DFT results

Au1 La1 O2 S1 in P2_1 by evGW0@r²SCAN => calculated minimum direct energy gap 3.239 eV
tin(II) fluoride (SnF2) in C2/m by GW (G0W0@r²SCAN) => calculated minimum direct energy gap 3.850 eV
silver diphosphide (AgP2) in P2_1/c, (100) biaxial strain, ε = +2% by HSE06 => calculated minimum direct energy gap 1.444 eV
Mg2 O3 Zn1 in P-6m2, (0001) biaxial strain, ε = +1% by PBEsol+U => calculated minimum direct energy gap 2.656 eV